First-principles data

SevenNet-0 (machine-learned potential) gives the neutral S vacancy (site 1 of 2) in lithium thiogallate (LiGaS$_2$) (No. 33) (32-atom host supercell, chemical potentials taken from the elemental phases) an E$_{form}$ of 2.59 eV.
LDA predicts that neutral interstitial As in ordered In$_{0.5}$Ga$_{0.5}$As (No. 156) (36-atom host supercell, chemical potentials taken from the elemental phases) (remark: doubtful: it includes the strain energy of another functional's geometry) has an E$_{form}$ of 1.93 eV.
SevenNet-0 (machine-learned potential) predicts that the neutral Zn vacancy in rocksalt zinc oxide (in the oxygen-rich limit, using a cell of 54 atoms) has an E$_{form}$ of 0.31 eV.
RPBE gives the neutral Sc vacancy in ordered Sc$_{0.5}$In$_{0.5}$N (No. 166) (28-atom host supercell, chemical potentials taken from the elemental phases) (remark: doubtful: it includes the strain energy of another functional's geometry) an E$_{form}$ of 8.56 eV.
PET-OMAD-S (machine-learned potential) predicts that the neutral Si vacancy (site 4 of 5) in ordered WGe$_{0.25}$Si$_{1.75}$ (No. 38) (24-atom host supercell, chemical potentials taken from the elemental phases) has an E$_{form}$ of 2.40 eV.
r²SCAN predicts that the neutral Ga vacancy (site 1 of 3) in ordered Ga$_{1.5}$Al$_{0.5}$O$_3$ (No. 146) (40-atom host supercell, chemical potentials taken from the elemental phases) (remark: doubtful: it includes the strain energy of another functional's geometry) has an E$_{form}$ of 9.29 eV.
PBE+D3(BJ) gives neutral Hf on the Zr site in ordered Hf$_{0.5}$Zr$_{0.5}$Se$_2$ (No. 164) (24-atom host supercell, chemical potentials taken from the elemental phases) an E$_{form}$ of 0.05 eV.
PET-OMat-S (machine-learned potential) predicts that neutral interstitial Cd in Cd$_3$SSe$_2$ (No. 119) (30-atom host supercell, chemical potentials taken from the elemental phases) has an E$_{form}$ of 1.92 eV.